PW91 gives NaBiS2 in R-3m, No. 166 (+1.6% biaxial strain in the (0001) plane, other dimensions held) a directionally averaged hole effective mass (harmonic mean) of 0.819 m_e.
PBEsol gives InGaAl2N4 in P-42m (+2.25% shear strain between [110] and [001]) a directionally averaged hole effective mass (harmonic mean) of 0.483 m_e, an energy relative to the unstrained structure of 2.452 meV/atom and a shear stress component of 2.971 GPa.
LDA+SOC predicts that Ga2PAs in Pmn21, No. 31 (+1% biaxial strain in the (001) plane) has a directionally averaged hole effective mass (harmonic mean) of 0.119 m_e.
r²SCAN gives Mg4Se3S5 in P1 (remark: doubtful) a directionally averaged hole effective mass (harmonic mean) of 0.465 m_e.
PBE gives SbIn3O6 in R3, No. 146 a directionally averaged hole effective mass (harmonic mean) of 1.869 m_e.
r²SCAN gives ferruccite (NaBF4) in Cmcm (remark: doubtful) a directionally averaged hole effective mass (harmonic mean) of 6.040 m_e.
optB88-vdW gives Mg2Zn2S3Se in Amm2, No. 38 (+2% biaxial strain in the (100) plane, other dimensions held) a directionally averaged hole effective mass (harmonic mean) of 0.505 m_e, an energy relative to the unstrained structure of 7.455 meV/atom and a half-trace of the in-plane stress tensor (compression negative) of 2.509 GPa.
PBE gives Hf2PbSiO8 in I-4m2, No. 119 (remark: doubtful) a directionally averaged hole effective mass (harmonic mean) of 1.519 m_e.
PBE+D3(BJ) gives AlB5N6 in Amm2 (at 3 GPa) (remark: doubtful) a directionally averaged hole effective mass (harmonic mean) of 1.121 m_e.
LDA predicts that ScAlO3 in R3m, No. 160 has a directionally averaged hole effective mass (harmonic mean) of 1.140 m_e.
PBE+D3(BJ) gives K3TeF in Pm-3m (+2.4% biaxial strain in the (001) plane, other dimensions held) a directionally averaged hole effective mass (harmonic mean) of 0.688 m_e, an energy relative to the unstrained structure of 5.647 meV/atom and a half-trace of the in-plane stress tensor (compression negative) of 1.217 GPa.
r²SCAN+D3(BJ) predicts that WMoS2Se2 in P-6m2, No. 187 has a directionally averaged hole effective mass (harmonic mean) of 0.771 m_e, a G_H of 40.88 GPa, an isotropic Young's modulus in the Voigt–Reuss–Hill (VRH) scheme of 98.93 GPa, a c11 of 220.3 GPa and a c12 of 50.40 GPa.
LDA gives Ga3Al3Sb3Bi2As in Cm, No. 8 (at 4.5 GPa) a directionally averaged hole effective mass (harmonic mean) of 0.140 m_e.
PBE gives Y2ScInN4 in R3m, No. 160 a directionally averaged hole effective mass (harmonic mean) of 0.433 m_e.
r²SCAN predicts that HfZr4O10 in R-3m (at 5 GPa) has a directionally averaged hole effective mass (harmonic mean) of 0.715 m_e.
PBEsol+D3(BJ) predicts that Ag2AlGaS4 in I-4 has a directionally averaged hole effective mass (harmonic mean) of 0.523 m_e, a G_H of 18.59 GPa, an isotropic Young's modulus in the Voigt–Reuss–Hill (VRH) scheme of 51.77 GPa, a c11 of 100.6 GPa and a c12 of 73.74 GPa.